Si, B_Si–C_i pair, charge-state-specific ground-state geometry
functional: HSE06
ΔEf (q = 0) at a hydrostatic volume change ΔV/V0 = -1.5%: -19 meV
ΔEf (q = 0) at a hydrostatic volume change ΔV/V0 = +1.5%: 18 meV
change in defect formation energy at -2% biaxial strain in the (001) plane, most favorable orientation, charge state 0: -339 meV
change in defect formation energy at +2% biaxial strain in the (001) plane, most favorable orientation, charge state 0: -132 meV
formation energy at -1% strain under [110] uniaxial stress relative to the unstrained crystal, charge state 0, energetically most favourable orientation: -103 meV
formation energy at +1% strain under [110] uniaxial stress relative to the unstrained crystal, charge state 0, energetically most favourable orientation: -31 meV

CdTe, H_i defect, charge-state-specific ground-state geometry
functional: HSE06
remark: not checked against measurements
ΔEf (q = +1, EF = E_VBM) at a hydrostatic volume change ΔV/V0 = -1.5%: 84 meV
ΔEf (q = +1, EF = E_VBM) at a hydrostatic volume change ΔV/V0 = +1.5%: -82 meV
strain-induced change in formation energy of the defect in charge state +1 with the Fermi level at the valence band maximum, most favourable orientation, (001) biaxial strain of -2%: 122 meV
strain-induced change in formation energy of the defect in charge state +1 with the Fermi level at the valence band maximum, most favourable orientation, (001) biaxial strain of +2%: 6 meV
formation enthalpy change of the defect in charge state +1 with uniaxial loading along [110] to -1% strain, preferred orientation, Fermi energy at the valence-band edge: 54 meV
formation enthalpy change of the defect in charge state +1 with uniaxial loading along [110] to +1% strain, preferred orientation, Fermi energy at the valence-band edge: -2 meV

3C-SiC (F-43m), vacancy of C, in its lowest form at each charge
functional: HSE06
remark: not checked against measurements
ΔEf (q = +2, EF = E_VBM) at a hydrostatic volume change ΔV/V0 = -1.5%: -15 meV
ΔEf (q = +2, EF = E_VBM) at a hydrostatic volume change ΔV/V0 = +1.5%: 5 meV
strain-induced change in formation energy of the defect in charge state +2 with the Fermi level at the valence band maximum, most favourable orientation, (001) biaxial strain of -2%: 105 meV
strain-induced change in formation energy of the defect in charge state +2 with the Fermi level at the valence band maximum, most favourable orientation, (001) biaxial strain of +2%: 274 meV
formation enthalpy change of the defect in charge state +2 with uniaxial loading along [110] to -1% strain, preferred orientation, Fermi energy at the valence-band edge: 126 meV
formation enthalpy change of the defect in charge state +2 with uniaxial loading along [110] to +1% strain, preferred orientation, Fermi energy at the valence-band edge: 77 meV

anatase TiO2 (I41/amd), Bi on Ti's site, in its lowest form at each charge
functional: HSE06
remark: not checked against measurements
ΔEf (q = -1, EF = E_VBM) at a hydrostatic volume change ΔV/V0 = -1.5%: 390 meV
formation energy relative to the unstrained crystal at -1% strain under [100] uniaxial stress, charge -1, Fermi energy at the valence band edge: 96 meV

monoclinic ZrO2 (No. 14), N_O–V_O pair, charge-state-specific ground-state geometry
functional: HSE06
remark: not checked against measurements
ΔEf (q = +1, EF = E_VBM) at a hydrostatic volume change ΔV/V0 = -1.5%: 11 meV
ΔEf (q = +1, EF = E_VBM) at a hydrostatic volume change ΔV/V0 = +1.5%: -16 meV
formation energy at -2% (001) biaxial strain relative to the unstrained crystal, charge state +1, Fermi level at the valence band maximum: -104 meV
formation energy at +2% (001) biaxial strain relative to the unstrained crystal, charge state +1, Fermi level at the valence band maximum: 2 meV
formation energy relative to the unstrained crystal at -1% strain under [100] uniaxial stress, charge +1, Fermi energy at the valence band edge: -14 meV
formation energy relative to the unstrained crystal at +1% strain under [100] uniaxial stress, charge +1, Fermi energy at the valence band edge: 13 meV

β-Si3N4 (No. 176), Au_Si defect, charge-state-specific ground-state geometry
functional: HSE06
remark: not checked against measurements
ΔEf (q = -3, EF = E_VBM) at a hydrostatic volume change ΔV/V0 = -1.5%: 309 meV
ΔEf (q = -3, EF = E_VBM) at a hydrostatic volume change ΔV/V0 = +1.5%: -340 meV
formation energy at -2% (001) biaxial strain relative to the unstrained crystal, charge state -3, Fermi level at the valence band maximum: 543 meV
formation energy at +2% (001) biaxial strain relative to the unstrained crystal, charge state -3, Fermi level at the valence band maximum: -746 meV
formation enthalpy change of the defect in charge state -3 with uniaxial loading along [100] to -1% strain, preferred orientation, Fermi energy at the valence-band edge: -23 meV
formation enthalpy change of the defect in charge state -3 with uniaxial loading along [100] to +1% strain, preferred orientation, Fermi energy at the valence-band edge: -174 meV

ordered Hf0.5Zr0.5O2 (No. 7), V_Zr defect, ordered alloy, ground-state structure in each charge state
functional: HSE06
remark: not checked against measurements
ΔEf (q = -2, EF = E_VBM) at a hydrostatic volume change ΔV/V0 = -1.5%: 106 meV
ΔEf (q = -2, EF = E_VBM) at a hydrostatic volume change ΔV/V0 = +1.5%: -117 meV
formation energy at -2% (001) biaxial strain relative to the unstrained crystal, charge state -2, Fermi level at the valence band maximum: -154 meV
formation energy at +2% (001) biaxial strain relative to the unstrained crystal, charge state -2, Fermi level at the valence band maximum: -27 meV
formation energy relative to the unstrained crystal at -1% strain under [100] uniaxial stress, charge -2, Fermi energy at the valence band edge: -95 meV
formation energy relative to the unstrained crystal at +1% strain under [100] uniaxial stress, charge -2, Fermi energy at the valence band edge: 81 meV

GaN, P_N–N_i pair, charge-state-specific ground-state geometry
functional: HSE06
remark: not checked against measurements
ΔEf (q = +1, EF = E_VBM) at a hydrostatic volume change ΔV/V0 = -1.5%: 342 meV
ΔEf (q = +1, EF = E_VBM) at a hydrostatic volume change ΔV/V0 = +1.5%: -334 meV
formation energy at -2% (001) biaxial strain relative to the unstrained crystal, charge state +1, Fermi level at the valence band maximum: 869 meV
formation energy at +2% (001) biaxial strain relative to the unstrained crystal, charge state +1, Fermi level at the valence band maximum: -785 meV
formation enthalpy change of the defect in charge state +1 with uniaxial loading along [100] to -1% strain, preferred orientation, Fermi energy at the valence-band edge: 121 meV
formation enthalpy change of the defect in charge state +1 with uniaxial loading along [100] to +1% strain, preferred orientation, Fermi energy at the valence-band edge: -174 meV

hexagonal La2O3, Cu_La defect, charge-state-specific ground-state geometry
functional: HSE06
remark: not checked against measurements
ΔEf (q = -2, EF = E_VBM) at a hydrostatic volume change ΔV/V0 = -1.5%: 67 meV
ΔEf (q = -2, EF = E_VBM) at a hydrostatic volume change ΔV/V0 = +1.5%: -89 meV
formation energy at -2% (001) biaxial strain relative to the unstrained crystal, charge state -2, Fermi level at the valence band maximum: -34 meV
formation energy at +2% (001) biaxial strain relative to the unstrained crystal, charge state -2, Fermi level at the valence band maximum: -327 meV
formation enthalpy change of the defect in charge state -2 with uniaxial loading along [100] to -1% strain, preferred orientation, Fermi energy at the valence-band edge: -73 meV
formation enthalpy change of the defect in charge state -2 with uniaxial loading along [100] to +1% strain, preferred orientation, Fermi energy at the valence-band edge: -57 meV

θ-Al2O3 (No. 12), Si_Al–H_i pair, charge-state-specific ground-state geometry
functional: HSE06
remark: the pair may not be bound; not checked against measurements
ΔEf (q = +2, EF = E_VBM) at a hydrostatic volume change ΔV/V0 = -1.5%: 27 meV
ΔEf (q = +2, EF = E_VBM) at a hydrostatic volume change ΔV/V0 = +1.5%: -31 meV
formation energy at -2% (001) biaxial strain relative to the unstrained crystal, charge state +2, Fermi level at the valence band maximum: 124 meV
formation energy at +2% (001) biaxial strain relative to the unstrained crystal, charge state +2, Fermi level at the valence band maximum: -112 meV
formation energy relative to the unstrained crystal at -1% strain under [100] uniaxial stress, charge +2, Fermi energy at the valence band edge: 35 meV
formation energy relative to the unstrained crystal at +1% strain under [100] uniaxial stress, charge +2, Fermi energy at the valence band edge: -37 meV

β-NiAl, Ni_Al defect
functional: PBEsol
remark: not checked against measurements
change in defect formation energy at -1.5% volumetric strain under hydrostatic deformation: -52 meV
change in defect formation energy at +1.5% volumetric strain under hydrostatic deformation: 50 meV
ΔEf at -2% biaxial strain in the (001) plane: -101 meV
ΔEf at +2% biaxial strain in the (001) plane: 3 meV
strain-induced shift in formation energy, uniaxial stress along [100], ε = -1%: -12 meV
strain-induced shift in formation energy, uniaxial stress along [100], ε = +1%: 3 meV

InP, P_i defect, charge-state-specific ground-state geometry
functional: HSE06
ΔEf (q = +1, EF = E_VBM) at a hydrostatic volume change ΔV/V0 = -1.5%: 148 meV
ΔEf (q = +1, EF = E_VBM) at a hydrostatic volume change ΔV/V0 = +1.5%: -145 meV
strain-induced change in formation energy of the defect in charge state +1 with the Fermi level at the valence band maximum, most favourable orientation, (001) biaxial strain of -2%: -40 meV
strain-induced change in formation energy of the defect in charge state +1 with the Fermi level at the valence band maximum, most favourable orientation, (001) biaxial strain of +2%: -199 meV
formation enthalpy change of the defect in charge state +1 with uniaxial loading along [110] to -1% strain, preferred orientation, Fermi energy at the valence-band edge: -4 meV
formation enthalpy change of the defect in charge state +1 with uniaxial loading along [110] to +1% strain, preferred orientation, Fermi energy at the valence-band edge: -56 meV

C54-TiSi2, P_Ti defect
functional: PBEsol
remark: not checked against measurements
change in defect formation energy at -1.5% volumetric strain under hydrostatic deformation: 55 meV
change in defect formation energy at +1.5% volumetric strain under hydrostatic deformation: -59 meV
ΔEf at -2% biaxial strain in the (001) plane: 67 meV
ΔEf at +2% biaxial strain in the (001) plane: -136 meV
strain-induced shift in formation energy, uniaxial stress along [100], ε = -1%: -44 meV
strain-induced shift in formation energy, uniaxial stress along [100], ε = +1%: 29 meV

monoclinic HfO2, Si_Hf–V_O pair, charge-state-specific ground-state geometry
functional: HSE06
remark: not checked against measurements
ΔEf (q = 0) at a hydrostatic volume change ΔV/V0 = -1.5%: 40 meV
ΔEf (q = 0) at a hydrostatic volume change ΔV/V0 = +1.5%: -49 meV
E_form(ε_biax = -2%) − E_form(ε_biax = 0), (001) plane, q = 0: -175 meV
E_form(ε_biax = +2%) − E_form(ε_biax = 0), (001) plane, q = 0: -74 meV
strain-induced shift in formation energy for charge state q = 0, uniaxial stress along [100], ε = -1%: -15 meV
strain-induced shift in formation energy for charge state q = 0, uniaxial stress along [100], ε = +1%: 11 meV

NiSi2 (Fm-3m), Al on Si's site
functional: PBEsol
remark: not checked against measurements
change in defect formation energy at -1.5% volumetric strain under hydrostatic deformation: 5 meV
change in defect formation energy at +1.5% volumetric strain under hydrostatic deformation: -6 meV
ΔEf at -2% biaxial strain in the (001) plane: 22 meV
ΔEf at +2% biaxial strain in the (001) plane: 22 meV
strain-induced shift in formation energy, uniaxial stress along [100], ε = -1%: 4 meV
strain-induced shift in formation energy, uniaxial stress along [100], ε = +1%: 2 meV

L12 Al3Sc, In_Sc defect
functional: PBEsol
remark: not checked against measurements
change in defect formation energy at -1.5% volumetric strain under hydrostatic deformation: 84 meV
change in defect formation energy at +1.5% volumetric strain under hydrostatic deformation: -83 meV
ΔEf at -2% biaxial strain in the (001) plane: 161 meV
ΔEf at +2% biaxial strain in the (001) plane: -181 meV
strain-induced shift in formation energy, uniaxial stress along [100], ε = -1%: 34 meV
strain-induced shift in formation energy, uniaxial stress along [100], ε = +1%: -37 meV

tetragonal MoSi2, Al_Mo defect
functional: PBEsol
remark: not checked against measurements
change in defect formation energy at -1.5% volumetric strain under hydrostatic deformation: 70 meV
change in defect formation energy at +1.5% volumetric strain under hydrostatic deformation: -76 meV
ΔEf at -2% biaxial strain in the (001) plane: 162 meV
ΔEf at +2% biaxial strain in the (001) plane: -334 meV
strain-induced shift in formation energy, uniaxial stress along [100], ε = -1%: 28 meV
strain-induced shift in formation energy, uniaxial stress along [100], ε = +1%: -61 meV

ZnO, Mo_Zn defect, charge-state-specific ground-state geometry
functional: HSE06
remark: not checked against measurements
ΔEf (q = +2, EF = E_VBM) at a hydrostatic volume change ΔV/V0 = -1.5%: 157 meV
ΔEf (q = +2, EF = E_VBM) at a hydrostatic volume change ΔV/V0 = +1.5%: -158 meV
formation energy at -2% (001) biaxial strain relative to the unstrained crystal, charge state +2, Fermi level at the valence band maximum: 375 meV
formation energy at +2% (001) biaxial strain relative to the unstrained crystal, charge state +2, Fermi level at the valence band maximum: -380 meV
formation enthalpy change of the defect in charge state +2 with uniaxial loading along [100] to -1% strain, preferred orientation, Fermi energy at the valence-band edge: 87 meV
formation enthalpy change of the defect in charge state +2 with uniaxial loading along [100] to +1% strain, preferred orientation, Fermi energy at the valence-band edge: -22 meV

InGaZnO4 (P2/m), Li on Zn's site next to Li on Zn's site, with its cations ordered, in its lowest form at each charge
functional: HSE06
remark: the supercell may bias an open shell's anisotropy; not checked against measurements
ΔEf (q = -1, EF = E_VBM) at a hydrostatic volume change ΔV/V0 = -1.5%: -74 meV
ΔEf (q = -1, EF = E_VBM) at a hydrostatic volume change ΔV/V0 = +1.5%: 53 meV
formation energy at -2% (001) biaxial strain relative to the unstrained crystal, charge state -1, Fermi level at the valence band maximum: 32 meV
formation energy at +2% (001) biaxial strain relative to the unstrained crystal, charge state -1, Fermi level at the valence band maximum: -52 meV
formation energy relative to the unstrained crystal at -1% strain under [100] uniaxial stress, charge -1, Fermi energy at the valence band edge: 9 meV
formation energy relative to the unstrained crystal at +1% strain under [100] uniaxial stress, charge -1, Fermi energy at the valence band edge: -12 meV

CuAu-type In0.5Ga0.5As, V_In–H_i pair, ordered alloy, ground-state structure in each charge state
functional: HSE06
remark: not checked against measurements
ΔEf (q = -1, EF = E_VBM) at a hydrostatic volume change ΔV/V0 = -1.5%: -120 meV
ΔEf (q = -1, EF = E_VBM) at a hydrostatic volume change ΔV/V0 = +1.5%: 100 meV
formation energy at -2% (001) biaxial strain relative to the unstrained crystal, charge state -1, Fermi level at the valence band maximum: -422 meV
formation energy at +2% (001) biaxial strain relative to the unstrained crystal, charge state -1, Fermi level at the valence band maximum: 276 meV
formation energy at -1% strain under uniaxial stress along [100] (tetragonal axes) relative to the unstrained crystal, charge state -1, energetically most favourable orientation, Fermi level at the valence band maximum: -168 meV
formation energy at +1% strain under uniaxial stress along [100] (tetragonal axes) relative to the unstrained crystal, charge state -1, energetically most favourable orientation, Fermi level at the valence band maximum: 18 meV

wurtzite AlN (P63mc), B on Al's site next to interstitial N, in its lowest form at each charge
functional: HSE06
remark: not checked against measurements
ΔEf (q = -1, EF = E_VBM) at a hydrostatic volume change ΔV/V0 = -1.5%: 7 meV
ΔEf (q = -1, EF = E_VBM) at a hydrostatic volume change ΔV/V0 = +1.5%: -10 meV
formation energy at -2% (001) biaxial strain relative to the unstrained crystal, charge state -1, Fermi level at the valence band maximum: 210 meV
formation energy at +2% (001) biaxial strain relative to the unstrained crystal, charge state -1, Fermi level at the valence band maximum: -302 meV
formation enthalpy change of the defect in charge state -1 with uniaxial loading along [100] to -1% strain, preferred orientation, Fermi energy at the valence-band edge: -46 meV
formation enthalpy change of the defect in charge state -1 with uniaxial loading along [100] to +1% strain, preferred orientation, Fermi energy at the valence-band edge: -108 meV

c-BN, O_N–H_i pair, charge-state-specific ground-state geometry
functional: HSE06
remark: the pair may not be bound; not checked against measurements
ΔEf (q = +2, EF = E_VBM) at a hydrostatic volume change ΔV/V0 = -1.5%: 192 meV
ΔEf (q = +2, EF = E_VBM) at a hydrostatic volume change ΔV/V0 = +1.5%: -193 meV
strain-induced change in formation energy of the defect in charge state +2 with the Fermi level at the valence band maximum, most favourable orientation, (001) biaxial strain of -2%: 534 meV
strain-induced change in formation energy of the defect in charge state +2 with the Fermi level at the valence band maximum, most favourable orientation, (001) biaxial strain of +2%: -85 meV
formation enthalpy change of the defect in charge state +2 with uniaxial loading along [110] to -1% strain, preferred orientation, Fermi energy at the valence-band edge: 142 meV
formation enthalpy change of the defect in charge state +2 with uniaxial loading along [110] to +1% strain, preferred orientation, Fermi energy at the valence-band edge: -92 meV

bixbyite In2O3, N_O–V_In pair, charge-state-specific ground-state geometry
functional: HSE06
remark: not checked against measurements
ΔEf (q = +4, EF = E_VBM) at a hydrostatic volume change ΔV/V0 = -1.5%: 199 meV
ΔEf (q = +4, EF = E_VBM) at a hydrostatic volume change ΔV/V0 = +1.5%: -222 meV
strain-induced change in formation energy of the defect in charge state +4 with the Fermi level at the valence band maximum, most favourable orientation, (001) biaxial strain of -2%: 221 meV
strain-induced change in formation energy of the defect in charge state +4 with the Fermi level at the valence band maximum, most favourable orientation, (001) biaxial strain of +2%: -318 meV
formation enthalpy change of the defect in charge state +4 with uniaxial loading along [110] to -1% strain, preferred orientation, Fermi energy at the valence-band edge: 6 meV
formation enthalpy change of the defect in charge state +4 with uniaxial loading along [110] to +1% strain, preferred orientation, Fermi energy at the valence-band edge: -105 meV

MgO, N_O–V_O pair, charge-state-specific ground-state geometry
functional: HSE06
remark: the supercell may bias an open shell's anisotropy; not checked against measurements
ΔEf (q = 0) at a hydrostatic volume change ΔV/V0 = -1.5%: 87 meV
ΔEf (q = 0) at a hydrostatic volume change ΔV/V0 = +1.5%: -89 meV
change in defect formation energy at -2% biaxial strain in the (001) plane, most favorable orientation, charge state 0: 123 meV
change in defect formation energy at +2% biaxial strain in the (001) plane, most favorable orientation, charge state 0: -181 meV
formation energy at -1% strain under [110] uniaxial stress relative to the unstrained crystal, charge state 0, energetically most favourable orientation: 23 meV
formation energy at +1% strain under [110] uniaxial stress relative to the unstrained crystal, charge state 0, energetically most favourable orientation: -43 meV

WC-type TaN, F_N defect
functional: PBEsol
remark: not checked against measurements
change in defect formation energy at -1.5% volumetric strain under hydrostatic deformation: 104 meV
change in defect formation energy at +1.5% volumetric strain under hydrostatic deformation: -110 meV
ΔEf at -2% biaxial strain in the (001) plane: 48 meV
ΔEf at +2% biaxial strain in the (001) plane: -138 meV
strain-induced shift in formation energy, uniaxial stress along [100], ε = -1%: 18 meV
strain-induced shift in formation energy, uniaxial stress along [100], ε = +1%: -13 meV

theta-CuAl2 (I4/mcm), Pt on Cu's site
functional: PBEsol
remark: not checked against measurements
change in defect formation energy at -1.5% volumetric strain under hydrostatic deformation: 57 meV
change in defect formation energy at +1.5% volumetric strain under hydrostatic deformation: -52 meV
ΔEf at -2% biaxial strain in the (001) plane: 76 meV
ΔEf at +2% biaxial strain in the (001) plane: -54 meV
strain-induced shift in formation energy, uniaxial stress along [100], ε = -1%: 11 meV
strain-induced shift in formation energy, uniaxial stress along [100], ε = +1%: -10 meV

C (Fd-3m), Hg on C's site, in its lowest form at each charge
functional: HSE06
ΔEf (q = +1, EF = E_VBM) at a hydrostatic volume change ΔV/V0 = -1.5%: 720 meV
ΔEf (q = +1, EF = E_VBM) at a hydrostatic volume change ΔV/V0 = +1.5%: -702 meV
strain-induced change in formation energy of the defect in charge state +1 with the Fermi level at the valence band maximum, most favourable orientation, (001) biaxial strain of -2%: 1837 meV
strain-induced change in formation energy of the defect in charge state +1 with the Fermi level at the valence band maximum, most favourable orientation, (001) biaxial strain of +2%: -1392 meV
formation enthalpy change of the defect in charge state +1 with uniaxial loading along [110] to -1% strain, preferred orientation, Fermi energy at the valence-band edge: 465 meV
formation enthalpy change of the defect in charge state +1 with uniaxial loading along [110] to +1% strain, preferred orientation, Fermi energy at the valence-band edge: -350 meV

sinoite (Si2N2O), N_O defect, charge-state-specific ground-state geometry
functional: HSE06
remark: the supercell may bias an open shell's anisotropy; not checked against measurements
ΔEf (q = 0) at a hydrostatic volume change ΔV/V0 = -1.5%: 39 meV
ΔEf (q = 0) at a hydrostatic volume change ΔV/V0 = +1.5%: -39 meV
E_form(ε_biax = -2%) − E_form(ε_biax = 0), (001) plane, q = 0: 127 meV
E_form(ε_biax = +2%) − E_form(ε_biax = 0), (001) plane, q = 0: -130 meV
strain-induced shift in formation energy for charge state q = 0, uniaxial stress along [100], ε = -1%: 29 meV
strain-induced shift in formation energy for charge state q = 0, uniaxial stress along [100], ε = +1%: -31 meV

Ge, Ti_i defect, charge-state-specific ground-state geometry
functional: HSE06
ΔEf (q = +1, EF = E_VBM) at a hydrostatic volume change ΔV/V0 = -1.5%: 89 meV
ΔEf (q = +1, EF = E_VBM) at a hydrostatic volume change ΔV/V0 = +1.5%: -85 meV
strain-induced change in formation energy of the defect in charge state +1 with the Fermi level at the valence band maximum, most favourable orientation, (001) biaxial strain of -2%: 259 meV
strain-induced change in formation energy of the defect in charge state +1 with the Fermi level at the valence band maximum, most favourable orientation, (001) biaxial strain of +2%: 32 meV
formation enthalpy change of the defect in charge state +1 with uniaxial loading along [110] to -1% strain, preferred orientation, Fermi energy at the valence-band edge: 104 meV
formation enthalpy change of the defect in charge state +1 with uniaxial loading along [110] to +1% strain, preferred orientation, Fermi energy at the valence-band edge: 6 meV

cubic Sc2O3, F_O–V_O pair, charge-state-specific ground-state geometry
functional: HSE06
remark: the supercell may bias an open shell's anisotropy; not checked against measurements
ΔEf (q = 0) at a hydrostatic volume change ΔV/V0 = -1.5%: 42 meV
ΔEf (q = 0) at a hydrostatic volume change ΔV/V0 = +1.5%: -50 meV
change in defect formation energy at -2% biaxial strain in the (001) plane, most favorable orientation, charge state 0: -27 meV
change in defect formation energy at +2% biaxial strain in the (001) plane, most favorable orientation, charge state 0: -144 meV
formation energy at -1% strain under [110] uniaxial stress relative to the unstrained crystal, charge state 0, energetically most favourable orientation: -16 meV
formation energy at +1% strain under [110] uniaxial stress relative to the unstrained crystal, charge state 0, energetically most favourable orientation: -34 meV

β-Ga2O3 (C2/m), Ge on Ga's site next to a vacancy of O, in its lowest form at each charge
functional: HSE06
remark: not checked against measurements
ΔEf (q = +1, EF = E_VBM) at a hydrostatic volume change ΔV/V0 = -1.5%: -55 meV
ΔEf (q = +1, EF = E_VBM) at a hydrostatic volume change ΔV/V0 = +1.5%: 45 meV
formation energy at -2% (001) biaxial strain relative to the unstrained crystal, charge state +1, Fermi level at the valence band maximum: -174 meV
formation energy at +2% (001) biaxial strain relative to the unstrained crystal, charge state +1, Fermi level at the valence band maximum: 222 meV
formation energy relative to the unstrained crystal at -1% strain under [100] uniaxial stress, charge +1, Fermi energy at the valence band edge: 54 meV
formation energy relative to the unstrained crystal at +1% strain under [100] uniaxial stress, charge +1, Fermi energy at the valence band edge: -59 meV

GaAs, H_i defect, charge-state-specific ground-state geometry
functional: HSE06
ΔEf (q = -1, EF = E_VBM) at a hydrostatic volume change ΔV/V0 = -1.5%: 19 meV
ΔEf (q = -1, EF = E_VBM) at a hydrostatic volume change ΔV/V0 = +1.5%: -22 meV
strain-induced change in formation energy of the defect in charge state -1 with the Fermi level at the valence band maximum, most favourable orientation, (001) biaxial strain of -2%: -53 meV
strain-induced change in formation energy of the defect in charge state -1 with the Fermi level at the valence band maximum, most favourable orientation, (001) biaxial strain of +2%: -172 meV
formation enthalpy change of the defect in charge state -1 with uniaxial loading along [110] to -1% strain, preferred orientation, Fermi energy at the valence-band edge: -57 meV
formation enthalpy change of the defect in charge state -1 with uniaxial loading along [110] to +1% strain, preferred orientation, Fermi energy at the valence-band edge: -46 meV